Within Boltzmann equation in r2SCAN, Mg3WN4 (Pmn21) is found to have a share of the lattice thermal conductivity that is tunnelling between modes at 300 K by the Boltzmann equation in r2SCAN of 0.63 %, a ratio of the best direction's lattice thermal conductivity to the worst's at 300 K by the Boltzmann equation in r2SCAN of 1.32, a lattice thermal conductivity in its worst direction at 300 K by the Boltzmann equation in r2SCAN of 31.68 W/(m K), a mean width of the phonons, as a share of their frequency, at 300 K by the Boltzmann equation in r2SCAN of 0.66 % and a mean lattice thermal conductivity in r2SCAN at 300 K of 37.4 W/(m K).
ZrSn2O6 (P-31m) was studied in Boltzmann equation in r2SCAN, where its share of the lattice thermal conductivity that is tunnelling between modes at 300 K by the Boltzmann equation in r2SCAN equals 1.83 %, its ratio of the best direction's lattice thermal conductivity to the worst's at 300 K by the Boltzmann equation in r2SCAN equals 1.13, its lattice thermal conductivity in its worst direction at 300 K by the Boltzmann equation in r2SCAN equals 15.59 W/(m K), its mean width of the phonons, as a share of their frequency, in r2SCAN at 300 K equals 1.1 % and its mean lattice thermal conductivity at 300 K by the Boltzmann equation in r2SCAN equals 16.98 W/(m K).
Ba2CePtO6 (Fm-3m) was studied in Boltzmann equation in r2SCAN, where its share of the lattice thermal conductivity that is tunnelling between modes at 300 K by the Boltzmann equation in r2SCAN equals 6.10 %, its ratio of the best direction's lattice thermal conductivity to the worst's at 300 K by the Boltzmann equation in r2SCAN equals 1.00, its lattice thermal conductivity in its worst direction at 300 K by the Boltzmann equation in r2SCAN equals 5.76 W/(m K), its mean width of the phonons, as a share of their frequency, at 300 K by the Boltzmann equation in r2SCAN equals 1.86 % and its mean lattice thermal conductivity in r2SCAN at 300 K equals 5.76 W/(m K).
Within Boltzmann equation in r2SCAN, YBi(PO4)2 (I-4m2) is found to have a share of the lattice thermal conductivity that is tunnelling between modes at 300 K by the Boltzmann equation in r2SCAN of 3.58 %, a ratio of the best direction's lattice thermal conductivity to the worst's at 300 K by the Boltzmann equation in r2SCAN of 1.54, a lattice thermal conductivity in its worst direction at 300 K by the Boltzmann equation in r2SCAN of 6.03 W/(m K), a mean width of the phonons, as a share of their frequency, at 300 K by the Boltzmann equation in r2SCAN of 1.35 %, a mean lattice thermal conductivity at 300 K by the Boltzmann equation in r2SCAN of 7.11 W/(m K) and a mean lattice thermal conductivity in r2SCAN at 300 K in grains of 20 nm of 3.13 W/(m K).
MnH6C2P2O6 (P-1) was studied in Boltzmann equation in r2SCAN, where its share of the lattice thermal conductivity that is tunnelling between modes at 300 K by the Boltzmann equation in r2SCAN equals 25.89 % and its mean width of the phonons, as a share of their frequency, at 300 K by the Boltzmann equation in r2SCAN equals 5.13 %.
Li5AlO4 (Pmmn) was studied in Boltzmann equation in r2SCAN, where its share of the lattice thermal conductivity that is tunnelling between modes at 300 K by the Boltzmann equation in r2SCAN equals 7.74 %, its ratio of the lattice thermal conductivity in r2SCAN at 300 K in the best direction to that in the worst equals 1.35, its lattice thermal conductivity in r2SCAN at 300 K in the worst direction equals 7.69 W/(m K), its mean width of the phonons, as a share of their frequency, in r2SCAN at 300 K equals 2.3 % and its mean lattice thermal conductivity at 300 K by the Boltzmann equation in r2SCAN equals 9.06 W/(m K).
defect chalcopyrite CdGa2Se4 (I-4) was studied in Boltzmann equation in r2SCAN, where its share of the lattice thermal conductivity that is tunnelling between modes at 300 K by the Boltzmann equation in r2SCAN equals 1.06 %, its ratio of the best direction's lattice thermal conductivity to the worst's at 300 K by the Boltzmann equation in r2SCAN equals 1.15, its lattice thermal conductivity in its worst direction at 300 K by the Boltzmann equation in r2SCAN equals 4.65 W/(m K), its mean width of the phonons, as a share of their frequency, at 300 K by the Boltzmann equation in r2SCAN equals 0.98 % and its mean lattice thermal conductivity in r2SCAN at 300 K equals 4.88 W/(m K).
Within Boltzmann equation in r2SCAN, Sr2La2MgSn3O12 (P1) is found to have a share of the lattice thermal conductivity that is tunnelling between modes at 300 K by the Boltzmann equation in r2SCAN of 11.81 %, a ratio of the best direction's lattice thermal conductivity to the worst's at 300 K by the Boltzmann equation in r2SCAN of 1.15, a lattice thermal conductivity in its worst direction at 300 K by the Boltzmann equation in r2SCAN of 3.77 W/(m K), a mean width of the phonons, as a share of their frequency, at 300 K by the Boltzmann equation in r2SCAN of 2.64 % and a mean lattice thermal conductivity in r2SCAN at 300 K of 4.13 W/(m K).